Compound & Case & Method & Remark & Oxygen-17 quadrupolar coupling C_Q [MHz] \\
\hline
amorphous indium-gallium oxide (1:5 In:Ga) & O atom (bonded to 4 Ga; 3.86 Å from the defect) at interstitial H (charge -1; as H on metal; nearest metals Ga at 1.5 Å, Ga at 2.7 Å, Ga at 2.8 Å, Ga at 2.9 Å and Ga at 3.1 Å) & LAK on r²SCAN geometries & such values missed their lab check; a learned potential made the glass; usually not the lowest form at this charge & 2.45 \\
amorphous indium-gallium oxide (3:1 In:Ga) & O atom (bonded to 2 In and 2 Ga at 1.88 to 2.38 Å), defect-free, melt-quenched sample 5 & LAK on r²SCAN geometries & such values missed their lab check; a learned potential made the glass & 2.76 \\